[r2SCAN ΔSCF on r2SCAN+rVV10 geometries] hydroxylated monoclinic ZrO2(-111), with 4.5 bridging OH per nm², C atom (bonded to H and 2 C) of intact adsorbed hexafluoroacetylacetone (enol), coverage 0.75 per nm² (remark: not checked against measurements; at best metastable, as a reacted form is lower; a bond of the surface opens): core-level C 1s binding-energy shift (relative to C bonded to H and 2 C in gaseous Hhfac) = -2.16 eV, initial-state part of the C 1s shift (relative to C bonded to H and 2 C in gaseous Hhfac) = -0.88 eV, final-state (screening) part of the C 1s shift (relative to C bonded to H and 2 C in gaseous Hhfac) = -1.28 eV
[PBEsol ΔSCF on r2SCAN+rVV10 geometries] uncovered (110) face of molybdenum, C atom (bonded to 3 H and Si; one of 3 alike) of intact adsorbed SiMe3(OEt), θ = 0.89 nm⁻² (remark: not checked against measurements; the hole is probably overscreened in this small cell; a charge-transfer final state, so the main line may lie higher): core-level C 1s binding-energy shift (relative to C bonded to 3 H and Si in gaseous SiMe3(OEt), after adding the adsorbate-free surface's work function) = 0.24 eV